surface reaction O₂(a) → 2 O(a) on iridium (211) precovered with 1.6 MeCp per square nanometre, 1.82 nm² cell by RPBE//rev-vdW-DF2 (remark: any barrier to entering the layer is left out; no saddle was found on the path) → top of the proposed energy profile, with the gas-phase reactant as the zero of energy -2.03 eV
H₂O₂* → 2 OH* on CO-precovered Mo(110) (12.5 CO/nm²), 1.12 nm² cell by rev-vdW-DF2 (remark: this method missed its lab check on clean surfaces' barriers; any barrier to entering the layer is left out; no saddle was found on the path) → top of the proposed energy profile, with the gas-phase reactant as the zero of energy -0.58 eV
breakdown of AlH₂(CH₃) already adsorbed on Al/Ru-terminated RuAl(110) into AlH₂* and CH₃* by RPBE//rev-vdW-DF2 (remark: the barrier may be far too high, as the path may not begin at the reactant's lowest pose; no saddle, as the path falls straight to the products) → top of the proposed energy profile, with the gas-phase reactant as the zero of energy -1.99 eV
reaction Ru(C6H6)(chd)* → Ru(C6H6)* + chd* on Ru(10-15) precovered with 5.9 O per nm², 1.69 nm² cell, chd: 1,3-cyclohexadiene by RPBE//rev-vdW-DF2 (remark: the barrier may be far too high, as the path may not begin at the reactant's lowest pose; the layer rearranges into a higher form than its reference, and a lower one may exist; the search may have missed a lower arrangement of the layer; no saddle was found on the path) → top of the proposed energy profile, with the gas-phase reactant as the zero of energy 0.15 eV, gas-referenced peak energy of the proposed pathway relative to that on the bare surface 0.79 eV